Calculated properties

According to r2SCAN on r2SCAN+rVV10 geometries, a surface Mo atom (bonded to O and 10 Mo, and to Cl of the adsorbate; 1.1 Å below the adsorbate-free surface's top heavy atom; one of 4 alike) beside the adsorbed product of the step TiCl4 → TiCl3* + Cl* on p(2×1)-O/Mo(110) (0.5 ML, threefold hollow) (coverage 0.89 per nm²) (remark: the product may have lower forms) has an atoms-in-molecules (AIM) charge on Mo in the ground state of 0.35 e, a Bader charge on Mo in the core-hole state, including the charge of the hole of -0.09 e and a highest minus lowest initial-state Mo 3d5/2 core-level shift (CLS) among like atoms of 0.35 eV.